- CuAg3 (R-3m), (11-20) slab, 4.2 Å slab: PBEsol E_surf 1.27 J/m^2
- K2CsAt3 (P-3m1), (11-20) slab, 10.4 Å slab: r2SCAN+D3(BJ)-ATM+SOC (remark: doubtful: it includes the strain energy of another functional's geometry) E_surf 0.21 J/m^2
- Ni2La2Ca (Cmmm), (1 0 0) slab, 6.2 Å slab: N12 E_surf 0.94 J/m^2
- DyOF (R-3m), (0001) surface, 6.3 Å film: PBEsol+SOC E_surf 1.08 J/m^2
- InNa5O4 (Pmmn), (0 1 0) slab, 11.4 Å slab: HSE06 E_surf 0.72 J/m^2
- marcasite-type RuN2, (0 0 1) slab, 6.7 Å slab: PET-OMAD-S (machine-learned potential) E_surf 1.76 J/m^2
- MnCrVTi (F-43m), (1 1 0) slab, 4.1 Å slab: PBEsol E_surf 2.83 J/m^2
- Mo2W3Nb4 (P-3m1), (10-10) slab, 11.7 Å slab: r2SCAN E_surf 3.22 J/m^2
- CeCs2Cl6 (P-3m1), (0001) slab, 18.0 Å slab: PBEsol E_surf 0.06 J/m^2
- ZrB12 (Fm-3m), (0 0 1) slab, 3.7 Å slab: optB88-vdW (remark: doubtful: it includes the strain energy of another functional's geometry) E_surf 3.89 J/m^2
- marcasite-type OsTe2, (0 1 0) slab, 6.4 Å slab: r2SCAN+rVV10 (remark: doubtful: it includes the strain energy of another functional's geometry) E_surf 1.31 J/m^2
- ZrHf3N3 (R3m), (11-20) slab, 6.4 Å slab: HSE12s (remark: doubtful: it includes the strain energy of another functional's geometry) E_surf 2.53 J/m^2
- Au2Pd (R-3m), (11-20) slab, 4.3 Å slab: PET-MAD-S 1.6 (machine-learned potential) E_surf 1.34 J/m^2
- TaCo2B4 (Immm), (001) surface, 6.2 Å film: r2SCAN+rVV10 E_surf 3.13 J/m^2
- Mn2Fe2Co (R3m), (11-20) surface, 4.8 Å film: SevenNet-l3i5 (machine-learned potential) E_surf 2.33 J/m^2
- CoScBN (P4/nmm), (1 0 0) slab, 9.9 Å slab: LDA (remark: doubtful: it includes the strain energy of another functional's geometry) E_surf 2.81 J/m^2
- MgCaGe (Pnma), (1 0 0) slab, 18.5 Å slab: MS-PBEl (remark: doubtful: it includes the strain energy of another functional's geometry) E_surf 0.83 J/m^2
- Al2O3 (P6_3/mmc), (10-10) slab, 10.5 Å slab: MACE-MPA-0 (machine-learned potential) E_surf 1.44 J/m^2 [expt.: Al2O3 (phase not stated): mean surface energy 0.905 J/m² (polycrystal)]
- Sn2CuBa (Cmcm), (0 0 1) slab, 6.9 Å slab: LDA (remark: doubtful: it includes the strain energy of another functional's geometry) E_surf 0.91 J/m^2
- MnNaCs2H6 (P-3m1), (11-20) slab, 6.2 Å slab: r2SCAN E_surf 0.24 J/m^2
- Pb2RuBiO6 (P21/c), (001) surface, 4.2 Å film: HSE06 (remark: not the ground state) E_surf 0.73 J/m^2
- Ti2RhN (R-3m), (11-20) surface, 8.7 Å film: MACE-MPA-0 (machine-learned potential) E_surf 2.21 J/m^2
- Bi2SnZn (I-42d), (1 1 0) slab, 9.1 Å slab: r2SCAN E_surf 0.41 J/m^2
- Ag3GaAl2 (Pmmn), (010) surface, 4.4 Å film: HSE06 (remark: doubtful: it includes the strain energy of another functional's geometry) E_surf 1.07 J/m^2
- ULi2N2 (P-3m1), (10-11) slab, 10.5 Å slab: PET-OMat-S (machine-learned potential) E_surf 0.66 J/m^2
- CaSrSb (I4/mmm), (1 0 0) slab, 7.2 Å slab: MACE-MPA-0 (machine-learned potential) E_surf 0.57 J/m^2
- CdCa2O3 (Immm), (0 0 1) slab, 5.0 Å slab: PBEsol E_surf 1.65 J/m^2
- Cr2B (Fddd), (010) surface, 5.5 Å film: HSE06 (remark: doubtful: it includes the strain energy of another functional's geometry) E_surf 3.81 J/m^2
- ZnRhSr2 (R3m), (11-20) slab, 6.5 Å slab: MACE-MPA-0 (machine-learned potential) E_surf 0.58 J/m^2
- CuRbTe3 (C2/c), (0 0 1) slab, 7.7 Å slab: r2SCAN+SOC E_surf 0.17 J/m^2
- SnNiSb (R-3m), (0001) slab, 21.1 Å slab: LDA E_surf 0.60 J/m^2
- Pb3CdSeTe3 (Amm2), (010) surface, 22.0 Å film: PBEsol (remark: doubtful: the cell's symmetry or starting geometry may have kept it from a lower structure) E_surf 0.47 J/m^2